| formula | space group | method | shear modulus of elasticity [GPa] | Young's modulus E [GPa] |
|---|---|---|---|---|
| VOs | Pm-3m | r2SCAN meta-GGA | 142 | 367 |
| Ti$_{4}$SiN$_{2}$ | Cmcm | r2SCAN meta-GGA | 118 | 298 |